hexagonal Ca5Sb3 [P6_3/mcm]
functional: r2SCAN+rVV10
interband imaginary permittivity ε″ at 0.5 eV: 1.2
interband imaginary permittivity ε″ at 0.75 eV: 1.4
interband imaginary permittivity ε″ at 1 eV: 3.3
interband imaginary permittivity ε″ at 1.25 eV: 3.2
interband imaginary permittivity ε″ at 1.5 eV: 5.0
interband imaginary permittivity ε″ at 2 eV: 6.1

V3WRu2 [Cmmm]
functional: r2SCAN
interband imaginary permittivity ε″ at 0.5 eV: 76
interband imaginary permittivity ε″ at 0.75 eV: 61
interband imaginary permittivity ε″ at 1 eV: 92
interband imaginary permittivity ε″ at 1.25 eV: 59
interband imaginary permittivity ε″ at 1.5 eV: 39
interband imaginary permittivity ε″ at 2 eV: 36

orthorhombic VPtGa [Cmmm]
functional: r2SCAN
interband imaginary permittivity ε″ at 0.5 eV: 41
interband imaginary permittivity ε″ at 0.75 eV: 23
interband imaginary permittivity ε″ at 1 eV: 23
interband imaginary permittivity ε″ at 1.25 eV: 26
interband imaginary permittivity ε″ at 1.5 eV: 23
interband imaginary permittivity ε″ at 2 eV: 20

ErNiAl [P-62m]
functional: r2SCAN
interband imaginary permittivity ε″ at 0.5 eV: 49
interband imaginary permittivity ε″ at 0.75 eV: 40
interband imaginary permittivity ε″ at 1 eV: 30
interband imaginary permittivity ε″ at 1.25 eV: 25
interband imaginary permittivity ε″ at 1.5 eV: 15
interband imaginary permittivity ε″ at 2 eV: 20

InNb4S8 [P63/mmc]
functional: r2SCAN
interband imaginary permittivity ε″ at 0.5 eV: 7.7
interband imaginary permittivity ε″ at 0.75 eV: 13
interband imaginary permittivity ε″ at 1 eV: 5.6
interband imaginary permittivity ε″ at 1.25 eV: 2.4
interband imaginary permittivity ε″ at 1.5 eV: 1.6
interband imaginary permittivity ε″ at 2 eV: 5.0

Zr3SnO [Cmcm]
functional: r2SCAN
interband imaginary permittivity ε″ at 0.5 eV: 63
interband imaginary permittivity ε″ at 0.75 eV: 39
interband imaginary permittivity ε″ at 1 eV: 31
interband imaginary permittivity ε″ at 1.25 eV: 26
interband imaginary permittivity ε″ at 1.5 eV: 22
interband imaginary permittivity ε″ at 2 eV: 19

tetragonal MgPt3 [I4/mmm]
functional: r2SCAN
interband imaginary permittivity ε″ at 0.5 eV: 65
interband imaginary permittivity ε″ at 0.75 eV: 81
interband imaginary permittivity ε″ at 1 eV: 54
interband imaginary permittivity ε″ at 1.25 eV: 46
interband imaginary permittivity ε″ at 1.5 eV: 36
interband imaginary permittivity ε″ at 2 eV: 28

hexagonal CsYbSe2 [P6_3/mmc]
functional: r2SCAN+rVV10
interband imaginary permittivity ε″ at 0.5 eV: 2.2
interband imaginary permittivity ε″ at 0.75 eV: 4.7
interband imaginary permittivity ε″ at 1 eV: 2.0
interband imaginary permittivity ε″ at 1.25 eV: 0.85
interband imaginary permittivity ε″ at 1.5 eV: 2.5
interband imaginary permittivity ε″ at 2 eV: 0.51